reaction Pt(cyclo[CH2CH2CHCHCH2CHCHCH])* → Pt* + cyclo[CH2CH2CHCHCH2CHCHCH]* on Si-terminated PtSi(011) (axes b < a < c); optB88-vdW//rev-vdW-DF2 (remark: this method puts whole depositions too far uphill; the surface itself rearranges); ΔEr (each adsorbed species calculated separately): 0.65 eV
extra O atom at an interstitial site in an Pt(111)/a-HfO2/Pt(111) sandwich, 2.9 Å deep in the electrode from interface 1, areal density 9.9×10¹³ cm⁻²; LAK (remark: one site in one model; run without spin; not checked against measurements); E_f(EF,electrode) relative to molecular O2: 0.97 eV
F adsorbed on clean Ru(0001), coverage 11.9 nm⁻², removal of one surface atom as RuF4(g), 0.76 nm² supercell; r2SCAN+rVV10 (remark: not checked against measurements; an upper bound); lowest removal energy found among the sites, with any ligands supplied by the surface: 5.30 eV
monoclinic ZrO2 (P21/c), Al on Zr's site next to interstitial H, charge -2, C1 symmetry, atom: the defect's H, with 3 Zr and 4 O as neighbours; DFT-r2SCAN; Einstein frequency along the stiffest axis (all other atoms fixed): 1470 cm^-1; ν̃_E (intermediate-stiffness axis, all other atoms fixed): 1320 cm^-1; lowest principal Einstein frequency of the atom with the rest of the lattice held fixed: 881 cm^-1
the reaction Al(CH3CH(CH2)CH3)2* + TiF4* → Al(CH3CH(CH2)CH3)2F* + TiF3* on Al-terminated γ-TiAl(110); rev-vdW-DF2 (remark: this method puts whole depositions too far uphill); ΔEr (each adsorbed species calculated separately): 0.45 eV
H scission step SiH2OC(CH3)(CHC(CH3)(O))* → SiHOC(CH3)(CHC(CH3)(O))* + H* on the (111) facet of Ni; rev-vdW-DF2 (remark: this method missed its lab check); activation energy (Ea) relative to the adsorbed reactant state: 0.01 eV
orthorhombic hafnium oxide (HfO2) (Pca2_1), N on the O site, charge 0, spin 1/2, on the O site with 3 Hf at a mean 2.10 Å, about C1 symmetry, nucleus: O with 4 Hf at 2.12 to 2.26 Å, 2.8 Å from the atom with the most spin; r2SCAN on HSE06 geometries (remark: the electron may be partly the host's own); ¹⁷O quadrupolar coupling constant CQ: -1.15 MHz; Voronoi spin population of the atom: 0.027 electrons
a-SiO2 with a surface OH coverage of 4.1 per nm², reaction O-H* + Si2H6 → O-SiH3* + SiH4, 1.45 nm² supercell, gas pressure 10 Pa; transition-state theory on ωB97M-V//r2SCAN+rVV10 (remark: r2SCAN+rVV10 missed its lab check on sticking probabilities; a higher saddle may lie on the way; an unconfirmed saddle; one patch of a glass that a learned potential made; the slab has a lower form; with estimated vibrations); log10 of the net rate per site in s⁻¹ at 150 °C, ignoring competing reactions: -16.6; log10 of the net rate per site in s⁻¹ at 250 °C, ignoring competing reactions: -13.4; log10 of the net rate per site in s⁻¹ at 350 °C, ignoring competing reactions: -11.2; log10 of the net rate per site in s⁻¹ at 450 °C, ignoring competing reactions: -9.5
gas-phase reaction Al(CH3CH(CH3)O)(CH3)2 + SiF(OH)(OSiH3)2 → Al(OSiF(OSiH3)2)(CH3)2 + CH3CH(CH3)OH, second reactant: a molecular model of a silanol beside a fluoride; surface modeled: silica; PBE0-D3(BJ)//ωB97X-D3(BJ) (remark: not checked against measurements; the pair has a much lower bound form, so the molecule may stay on the site instead; the new group bends back onto the metal, which a surface may not allow); enthalpy change of the reaction at 298 K: -36.0 kJ mol⁻¹
Sn at the Cu(111)/TaN(0001) coincidence interface with N-terminated WC-type TaN, on the highest-compression Cu site, 1 solute per 0.66 nm², 4:3 surface-cell ratio, 30° in-plane rotation, TaN under -0.6% and -0.6% strain; DFT-r2SCAN (remark: not checked against measurements; an idealized interface, with no sites tried inside the TaN); impurity segregation energy with respect to the substitutional position in bulk Cu (negative = attractive): 0.49 eV
gaseous FeO, name: iron monoxide; r2SCAN-D4//ωB97X-D3(BJ) (remark: not checked against measurements); electron affinity (vertical): 1.34 eV; adiabatic electron affinity: 1.38 eV; vertical detachment energy (VDE) of the anion: 1.43 eV
5-cation-layer free-standing (100) slab of C2/m θ-Al2O3, Miller indices referred to a 11.8 × 2.9 × 5.6 Å cell, clean surface; r2SCAN+rVV10 (remark: not checked against measurements; the k-mesh can miss a band edge); electron affinity from the bulk band edge for the surface with the higher vacuum level: 4.10 eV; depth of the bulk conduction band minimum below vacuum on the lower-vacuum-level side: 1.48 eV